Simulation summary

crystal & symmetry & system & functional & remark & result \\
\hline
HgZn3Se4 & P3m1 & - & DFT (PBEsol) & - & frequency of the lowest Γ-point optical mode (negative values denote imaginary frequencies) 24.36 1/cm; mean κ$_{lat}$ (T = 300 K) 2.322 W m-1 K-1; κ$_L$ perpendicular to c at 300 K 2.890 W m-1 K-1; direction-averaged lattice contribution to the thermal conductivity at 300 K with every element isotopically pure 2.386 W m-1 K-1 \\
PdY & Cmcm, #63 & +1.2% strain applied along the [010] axis & MACE-MPA-0 (machine-learned potential) & - & frequency of the lowest Γ-point optical mode (negative values denote imaginary frequencies) 86.23 1/cm \\
NiCrBaAs$_2$ & I-4m2, #119 & under biaxial strain of +1.2% in the (100) plane & PET-OMat-S (machine-learned potential) & - & frequency of the lowest Γ-point optical mode (negative values denote imaginary frequencies) 78.78 1/cm \\
ZnAgSrSi$_2$ & I-4m2, #119 & - & HSE06 hybrid DFT & - & frequency of the lowest Γ-point optical mode (negative values denote imaginary frequencies) 86.89 1/cm \\
TiAgNiAl & F-43m & - & DFT (PBEsol) & - & frequency of the lowest Γ-point optical mode (negative values denote imaginary frequencies) 107.0 1/cm; electron-phonon coupling parameter 0.438; electron mean free path (EMFP) at 300 K 3.419 nm \\
Ca$_3$SSe$_2$ & P-3m1, #164 & - & PET-OMat-S+D3(BJ) (machine-learned potential) & - & frequency of the lowest Γ-point optical mode (negative values denote imaginary frequencies) 100.9 1/cm; mean κ$_{lat}$ (T = 300 K) 8.840 W m-1 K-1; κ$_L$ perpendicular to c at 300 K 9.255 W m-1 K-1; κ$_L$,c(300 K) 8.011 W m-1 K-1; direction-averaged lattice contribution to the thermal conductivity at 300 K with every element isotopically pure 9.334 W m-1 K-1 \\
Li₂MgSiTe₄ & I4̄2m, #121 & +1% uniaxial strain along [100] & r2SCAN meta-GGA & - & frequency of the lowest Γ-point optical mode (negative values denote imaginary frequencies) 51.18 1/cm; average high-frequency dielectric constant 5.618; orientationally averaged refractive index in the long-wavelength limit 2.370 \\
AgIrCo & I4mm, #107 & - & PET-OMat-S (machine-learned potential) & - & frequency of the lowest Γ-point optical mode (negative values denote imaginary frequencies) 93.26 1/cm \\
Ag$_2$KSbCl$_6$ & R-3, #148 & - & r2SCAN meta-GGA & - & frequency of the lowest Γ-point optical mode (negative values denote imaginary frequencies) 33.28 1/cm; average high-frequency dielectric constant 3.170; orientationally averaged refractive index in the long-wavelength limit 1.780; birefringence Δn (n$_e$ − n$_o$) -0.269 \\
BaSiF$_6$ & Fm-3m, #225 & (001) biaxial strain, ε$_∥$ = +4.5%, ε$_⊥$ = 0 & r2SCAN meta-GGA & - & frequency of the lowest Γ-point optical mode (negative values denote imaginary frequencies) 51.11 1/cm; average high-frequency dielectric constant 1.695; orientationally averaged refractive index in the long-wavelength limit 1.302; birefringence Δn (n$_e$ − n$_o$) 0.009 \\
Hf$_2$ZrCaO$_7$ & C2, #5 & under biaxial strain of +1% in the (001) plane & DFT (PBEsol) & - & frequency of the lowest Γ-point optical mode (negative values denote imaginary frequencies) 51.59 1/cm \\
Mg$_6$GeO$_8$ & Fm-3m, #225 & under biaxial strain of -1.5% in the (001) plane & r2SCAN meta-GGA & - & frequency of the lowest Γ-point optical mode (negative values denote imaginary frequencies) 217.0 1/cm; mean κ$_{lat}$ (T = 300 K) 18.02 W m-1 K-1; κ$_L$ perpendicular to c at 300 K 18.75 W m-1 K-1; κ$_L$,c(300 K) 16.57 W m-1 K-1; direction-averaged lattice contribution to the thermal conductivity at 300 K with every element isotopically pure 18.62 W m-1 K-1 \\
BN & P-6m2, #187 & +1.5% strain applied along the [0001] axis & r2SCAN+rVV10 & - & frequency of the lowest Γ-point optical mode (negative values denote imaginary frequencies) 50.94 1/cm \\
ordered Si$_{0.25}$Ge$_{0.75}$ & R3m, #160 & (0001) biaxial strain, ε$_∥$ = +3%, ε$_⊥$ = 0 & MACE-MPA-0 (machine-learned potential) & - & frequency of the lowest Γ-point optical mode (negative values denote imaginary frequencies) 57.66 1/cm \\
GeBi$_2$Te$_4$ & R-3m, #166 & at the lattice parameters of SnBi$_2$Te$_4$ & r2SCAN+rVV10 & - & frequency of the lowest Γ-point optical mode (negative values denote imaginary frequencies) -32.99 1/cm \\
PbBeGe$_2$P$_4$ & I-4, #82 & - & MACE-MPA-0 (machine-learned potential) & - & frequency of the lowest Γ-point optical mode (negative values denote imaginary frequencies) 46.29 1/cm \\
Ta2Se & P4/nmm & - & HSE06+D3(BJ) & - & frequency of the lowest Γ-point optical mode (negative values denote imaginary frequencies) 66.92 1/cm \\
GaNb$_5$ & P2/m, #10 & - & DFT (PBEsol) & doubtful: it relaxed to a cell whose proportions differ from the given one's by over 8% & frequency of the lowest Γ-point optical mode (negative values denote imaginary frequencies) 95.34 1/cm \\
HfCaNa$_2$Te$_4$ & P2/m, #10 & under biaxial strain of -1.6% in the (001) plane & HSE06 hybrid DFT & - & frequency of the lowest Γ-point optical mode (negative values denote imaginary frequencies) 49.19 1/cm \\
cubic V₂MoCr & F-43m & - & MACE-MPA-0 (machine-learned potential) & - & frequency of the lowest Γ-point optical mode (negative values denote imaginary frequencies) 250.5 1/cm \\
BaO & P6$_3$/mmc, #194 & - & r2SCAN meta-GGA & - & frequency of the lowest Γ-point optical mode (negative values denote imaginary frequencies) 78.32 1/cm \\
CdSb2 & I4122 & - & PET-OMAD-S (machine-learned potential) & - & frequency of the lowest Γ-point optical mode (negative values denote imaginary frequencies) 33.66 1/cm \\
SrCaAl4O8 & F-43m & - & r2SCAN meta-GGA & - & frequency of the lowest Γ-point optical mode (negative values denote imaginary frequencies) 177.4 1/cm; average high-frequency dielectric constant 3.211; orientationally averaged refractive index in the long-wavelength limit 1.792; birefringence Δn (n$_e$ − n$_o$) 0.000 \\
Cu$_2$Se & Pn-3m, #224 & - & r2SCAN meta-GGA & - & frequency of the lowest Γ-point optical mode (negative values denote imaginary frequencies) -30.70 1/cm \\
Zn$_6$S$_5$Te & Cm, #8 & - & HSE06 hybrid DFT & - & frequency of the lowest Γ-point optical mode (negative values denote imaginary frequencies) 49.74 1/cm \\
AlNi$_2$Pd & P4/mmm, #123 & -1.5% strain applied along the [001] axis & r2SCAN meta-GGA & - & frequency of the lowest Γ-point optical mode (negative values denote imaginary frequencies) 155.4 1/cm \\
In$_3$Cd$_3$P$_3$Se$_2$S & Cm, #8 & under 1 GPa pressure & r2SCAN meta-GGA & - & frequency of the lowest Γ-point optical mode (negative values denote imaginary frequencies) 42.94 1/cm \\
AlRu$_2$Sc$_2$ & Immm, #71 & at the lattice parameters of Sc$_2$Co$_2$Al & DFT (PBEsol) & - & frequency of the lowest Γ-point optical mode (negative values denote imaginary frequencies) 103.4 1/cm \\
Pb$_3$BeS$_4$ & I-42m, #121 & - & DFT (PBEsol) & - & frequency of the lowest Γ-point optical mode (negative values denote imaginary frequencies) -53.38 1/cm \\
SnScMg$_2$ & P4/mmm, #123 & under 2 GPa pressure & DFT-LDA & - & frequency of the lowest Γ-point optical mode (negative values denote imaginary frequencies) 155.5 1/cm \\
rhombohedral Ni$_3$S$_2$ & - & - & DFT (PBEsol) & - & frequency of the lowest Γ-point optical mode (negative values denote imaginary frequencies) 195.6 1/cm \\
AlGeTe$_2$ & R-3m, #166 & at the lattice parameters of InGeTe$_2$ & r2SCAN meta-GGA & - & frequency of the lowest Γ-point optical mode (negative values denote imaginary frequencies) -74.48 1/cm \\